First-principles data

1. YAlCO (R-3m): MS0 (remark: doubtful: it includes the strain energy of another functional's geometry) formation enthalpy -1.81 eV/atom
2. Re3S2Se2Te2 (P3m1): DFT-LDA (remark: doubtful: it includes the strain energy of another functional's geometry) formation enthalpy -0.09 eV/atom
3. Sr2TaNbN2O4 (P4cc): HSE06 hybrid DFT formation enthalpy -2.46 eV/atom
4. Sc6SnGeSe4 (C2/m): HSE06 hybrid DFT (remark: doubtful: it includes the strain energy of another functional's geometry) formation enthalpy -1.44 eV/atom